Calculated properties

[r2SCAN] Sr4Ca3Sn3N2 in Cmmm: ε″ (interband, 3 eV) = 8.5, ε″ (interband, 5 eV) = 5.6
[r2SCAN] BaCoRuP2 in I-4m2: ε″ (interband, 3 eV) = 9.3, ε″ (interband, 5 eV) = 6.2
[r2SCAN] α-MgPd3: ε″ (interband, 0.5 eV) = 62, ε″ (interband, 0.75 eV) = 56, ε″ (interband, 1 eV) = 38, ε″ (interband, 1.25 eV) = 34, ε″ (interband, 1.5 eV) = 27, ε″ (interband, 2 eV) = 19
[r2SCAN] GdTc2P2 in I4/mmm: ε″ (interband, 0.5 eV) = 32, ε″ (interband, 0.75 eV) = 31, ε″ (interband, 1 eV) = 24, ε″ (interband, 1.25 eV) = 18, ε″ (interband, 1.5 eV) = 11, ε″ (interband, 2 eV) = 14